Compound  Space group  System  Functional  Remark  Result
bare RuAl(110)  -  C atom (bonded to 2 H and C, and to Ru of the surface) of intact adsorbed GaEt3, coverage 1.00 per nm²  PBEsol ΔSCF on r2SCAN+rVV10 geometries  its lab check passed, but had no case like this; partly dissociated, with a bond stretched by over 18%; at best metastable, as a reacted form is lower  C 1s core-level binding energy relative to E_F (calibrated against one experimental peak) 283.96 eV
reaction of MoO2Cl2 gas with 3 HCOOH gas to form solid molybdenum, 3 CO2(g), 2 HCl(g) and 2 H2O(g)  -  -  CCSD(T) with measured sublimation enthalpies  -  reaction enthalpy ΔH at T = 298 K -1.09 eV
bare Ru(0001)  -  tricarbonyl(trimethylenemethane)ruthenium adsorbed on a full inhibitor layer of ethanol (bound by EtOH → C2H5O* + ½ H2; 5.7 per nm²), less one molecule per cell,, 1.57 nm² cell  r2SCAN+rVV10  it binds more strongly between the inhibitors  nearest-neighbor distance from the molecule's O to inhibitor H 2.68 Å; vertical position of the precursor's Ru atom relative to the topmost non-hydrogen atom of the unperturbed layer, positive above 3.0 Å; total Bader charge of the adsorbed molecule -0.01 e
a-In–Ga–Zn–O with cation ratio In:Ga:Zn = 1:1:4  -  Ga atom (bonded to 4 O at 1.82 to 1.88 Å), pristine, quenched model 1  r2SCAN with semicore states  such values missed their lab check; a learned potential made the glass  ⁷¹Ga quadrupolar coupling constant C_Q 16.9 MHz
β-Si3N4(0001) with surface densities of 6.0 nm⁻² for NH2 and 6.0 nm⁻² for NH  -  band of the antisymmetric N-H stretch of hydrogen-bonded NH2 bonded to Hf and Si (one mode per cell) at the reacting site after the step N-H* + Hf(OMe)4 → N-Hf(OMe)3* + MeOH, cell area 1.5 nm²  rev-vdW-DF2  the product may have lower forms  average length of the stretching bonds 1.027 Å
hydroxylated (0001) surface of α-Al2O3 with a bridging OH density of 15.3 nm⁻²  -  reaction O-H* + ZrCp(NMe2)3 → O-Zr(C5H5)(NMe2)2* + HNMe2 (first ligand exchange), 1.37 nm² surface cell  rev-vdW-DF2//r2SCAN+rVV10  not checked against measurements; includes a rearrangement after desorption  E_des (product) -0.44 eV
dissociation of adsorbed N2O into adsorbed N2 and O on Co(0001)  -  -  optB88-vdW//rev-vdW-DF2  not checked against measurements  surface reaction energy ΔE, each adsorbate in its own cell -2.91 eV
monoclinic Al7 N8 Sc1  Cm  B interstitial, atomically ordered alloy  DD-RSH-CAM  a lower state may be missing; this method missed its lab check  (2+/3+) charge transition level above the VBM 3.06 eV; (2+/3+) charge transition level below the CBM 2.96 eV; (+/2+) charge transition level above the VBM 3.56 eV; (+/2+) charge transition level below the CBM 2.45 eV; (3−/2−) charge transition level above the VBM 5.54 eV; (3−/2−) charge transition level below the CBM 0.47 eV
gaseous SnH3I  -  name: trihydridoiodotin  r2SCAN-D4//ωB97X-D3(BJ)  not checked against measurements; probably a little low, as the bonds to iodine come out too short  anion VDE 2.16 eV
monoclinic IGZO  P2/m  Ir substituting for Ga, no cation disorder, lowest-energy defect geometry at each charge  HSE06  the supercell may bias an open shell's anisotropy; not checked against measurements  slope of the defect formation energy versus biaxial strain in the (001) plane (tensile positive) for charge state 0 -83 meV/%; strain derivative of the defect formation energy under uniaxial tension along [100], charge state 0 1 meV/%
clean Ge(001)-(2×1) apart from the reaction site  -  reaction SiCl2* → SiCl* + Cl* (decomposition of an adsorbed fragment; the group's Cl moves to a surface Ge atom that is bonded to its site) bridging neighbouring atoms of two dimers in one row (Ge and Ge), 2.56 nm² surface cell  r2SCAN+rVV10  -  d(Cl–Ge) at the TS (bond formed) 2.33 Å; R(Si-Cl) in the transition-state geometry, bond broken 2.84 Å; lower-bound estimate of the transition structure's imaginary frequency 102 1/cm
a-In–Ga–Zn–O with cation ratio In:Ga:Zn = 2:1:2  -  In atom (bonded to 5 O; to 6 O without the defect; 2.42 Å from the defect) at an O vacancy (charge +2; the missing O was bonded to 2 In and 1 Zn; nearest metals In at 2.1 Å, In at 2.4 Å, Zn at 2.7 Å, Ga at 3.1 Å and Zn at 3.4 Å)  LAK on r2SCAN geometries  such values missed their lab check, which had only other elements; a learned potential made the glass  ¹¹⁵In quadrupolar coupling constant C_Q -250 MHz
Rh  Fm-3m  Sb on Rh's site  PBEsol  this method missed its lab check  elastic dipole P, with P_ij = P δ_ij (positive for expansion of the host) 10.1 eV
Hf0.5Zr0.5O2:Ti (9.38 cat%) in the monoclinic P21/c phase  -  fully relaxed, single Zr15Hf14Ti3O64 SQS  r2SCAN+rVV10  not checked against measurements  average high-frequency dielectric constant ε_∞ 4.91
isolated neutral Sr–Ba atom pair  -  lowest state found, referenced to the free atoms  scalar-relativistic Hartree-Fock  not checked against measurements  pair potential V(r) at r = 0.35 Å 8234.2 eV; pair potential V(r) at r = 0.4 Å 5640.6 eV; pair potential V(r) at r = 0.45 Å 4039.9 eV; pair potential V(r) at r = 0.5 Å 3005.1 eV; pair potential V(r) at r = 0.6 Å 1750.6 eV; pair potential V(r) at r = 0.7 Å 1037.9 eV
gas-phase ion-pair formation e⁻ + SiMe3(NiPr2) → SiMe3⁻ + NiPr2⁺ (rearranged) + e⁻  -  -  r2SCAN-D4//ωB97X-D3(BJ)  not checked against measurements  thermodynamic energy threshold E_thr at 0 K 8.12 eV
a-In–Ga–Zn–O with cation ratio In:Ga:Zn = 3:1:1  -  O atom (bonded to 2 In and 2 Ga; 2.84 Å from the defect) at an O vacancy holding one H (charge +1; as H on metal; the missing O was bonded to 3 In; nearest metals In at 2.1 Å, In at 2.1 Å, In at 2.1 Å, Ga at 3.5 Å and In at 3.8 Å)  HSE06 on r2SCAN geometries  such values missed their lab check; a learned potential made the glass  electric quadrupole coupling constant C_Q of the O-17 nucleus 4.38 MHz
one added water molecule (whole or as two hydroxyls) in amorphous In-Ga oxide (In:Ga = 3:1)  -  at a site beside a void where it rests at charge 0 as two hydroxyls, with O bonded to Ga at 1.97 Å, In at 2.23 Å, In at 2.63 Å, and O bonded to Ga at 1.91 Å, In at 2.28 Å, Fermi level at the conduction band minimum, against water vapour  HISS  a learned potential made the glass; not checked against measurements, and a related check on crystals missed; without dispersion; one site in one model  formation energy of the defect in the 0 charge state -1.16 eV
indium phosphide  -  Al interstitial, net charge +3 e  HSE06  -  shortest Al–P distance around Al (×4) 2.43 Å; force constant k of the Al–P stretch (4 nearest P atoms) 3.4 eV/Å²; shortest Al–In distance around Al (×6) 3.14 Å; force constant k of the Al–In stretch (6 nearest In atoms) 2.0 eV/Å²
the gas-phase reaction Rh(thd)(CO)2 → Rh(CO)2 + thd  -  thd: 2,2,6,6-tetramethyl-3,5-heptanedionato  r2SCAN-D4//PBE0-D3(BJ)  not checked against measurements  BDE_298 419.7 kJ mol⁻¹
product complex for the gas-phase ligand-exchange reaction Ir(CH2CHCH2)(CO)3 + SiH2Cl2 → IrCl(CO)3 + SiH2ClCH2CHCH2  -  spin multiplicity 1  ωB97X-D3(BJ)  -  S − ΣS(free reactants) at 298 K, 1 bar -179.5 J/(mol K); total Hirshfeld charge of the reactant 1 fragment 0.25 e
near-interface O vacancy in a-Al2O3/β-Ga2O3(-201)  -  3.1 Å into the β-Ga2O3 from interface 2, at a site bonded to 3 Ga  r2SCAN  one site in one model; the same calculation in HSE06 missed its lab check  effective correlation energy U (negative for negative-U behavior), charge state +1 -0.36 eV
In2O3 in the amorphous state  -  O atom (bonded to 4 In at 2.06 to 2.22 Å), pristine, quenched model 2  HSE06 on r2SCAN geometries  such values missed their lab check; a learned potential made the glass  electric quadrupole coupling constant C_Q of the O-17 nucleus -2.74 MHz
Ni(CO)4 adsorbed on Ni(111)  -  -  rev-vdW-DF2  some starts fell apart, so it may be short-lived  ΔE_ZPE upon adsorption -0.02 eV; q_ads (Bader) -0.58 e; work function change upon adsorption at one adsorbate per 0.85 nm² 0.32 eV; harmonic ν_max of the adsorbate 2072 1/cm